First-principles data

## Ru in P63/mmc, W on Ru's site at the top of the slip by 1/3[1-100] on (0001)
RPBE on r²SCAN geometries results
remark: not checked against measurements; the reference site may not be converged
segregation energy at the site closest to the fault plane (negative = bound): -0.083 eV

## SiC in P63mc, interstitial H at the quadruple Shockley stacking fault (4,4) on (0001), 4H polytype, Zhdanov numbers counted towards the Si face, charge +1
r²SCAN (VASP) results
remark: not checked against measurements; a relaxation didn't converge; uncertain by about 0.01 eV from the potential step across the fault
energy of segregation from the guest's lower-energy side of the polar fault to its preferred site within or next to the fault (negative when bound): 0.074 eV

## single Sn_Si defect in the first atomic layer of Co/Si-terminated CoSi(100)
BEEF-vdW on rescaled rev-vdW-DF2 geometries results
remark: the same calculation in rev-vdW-DF2 missed its lab check on pure metals
energy of segregation from the corresponding site 4.4 Å deep to this site (negative if favorable): -2.28 eV

## elemental rhodium in Fm-3m, No. 225, substitutional La solute on the Rh site at a coherent (111) twin boundary
PBEsol on r²SCAN geometries results
remark: not checked against measurements
segregation energy at the site closest to the fault plane (negative = bound): -0.031 eV
segregation energy at the lowest-energy site near the fault (negative = bound): -0.140 eV

## Mo in Im-3m, Bi on Mo's site at the top of the slip by 1/2[1-11] on (110)
r2SCAN results
remark: not checked against measurements; the reference site may not be converged
segregation energy at the site closest to the fault plane (negative = bound): -1.084 eV
change in fault energy per 1% of sites, estimated for a dilute random solid solution: -45.4 mJ/m²

## gallium mononitride in P63mc, No. 186, Fe solute atom at an Ga lattice site near the I2 SF on (0001), net charge 0 e
HSE06 on r²SCAN geometries results
remark: not checked against measurements
segregation energy at the site closest to the fault plane (negative = bound): 0.001 eV
segregation energy at the lowest-energy site near the fault (negative = bound): 0.000 eV

## copper in Fm-3m, No. 225, Nb_Cu at the unstable stacking fault along the 1/6[11-2] slip path on (111)
PBEsol on r²SCAN geometries results
remark: not checked against measurements
segregation energy at the site closest to the fault plane (negative = bound): -0.062 eV

## Pt in Fm-3m, Te on Pt's site at the intrinsic stacking fault on (111)
r2SCAN results
remark: not checked against measurements
segregation energy at the site closest to the fault plane (negative = bound): -0.297 eV

## cubic Al (aluminium) in No. 225, substitutional Bi on the Al site at the maximum of the generalized stacking fault energy (GSFE) curve for 1/6[11-2] slip on the (111) plane
RPBE on r²SCAN geometries results
remark: not checked against measurements
segregation energy at the site closest to the fault plane (negative = bound): -0.241 eV

## Si in Fd-3m, As on Si's site at the intrinsic stacking fault on (111), charge +1
PBEsol on rescaled r²SCAN geometries (VASP) results
remark: not checked against measurements; may be wrong, to judge by measurements
segregation energy at the site closest to the fault plane (negative = bound): 0.002 eV
segregation energy at the lowest-energy site near the fault (negative = bound): -0.006 eV

## aluminium nitride in P63mc, No. 186, Sb substituting for N at a prismatic stacking fault (PSF) on (11-20), 1/2[1-101] shift, net charge 0 in units of the elementary charge
HSE06 on r²SCAN geometries results
remark: not checked against measurements
segregation energy at the site closest to the fault plane (negative = bound): -1.436 eV

## GaSb in F-43m, Ti on Ga's site at the intrinsic stacking fault on (111), charge +1
r2SCAN results
remark: not checked against measurements
dopant segregation energy at the site closest to the fault plane, taken from the side of the polar fault with the lower dopant energy, negative values meaning segregation is favored: -0.114 eV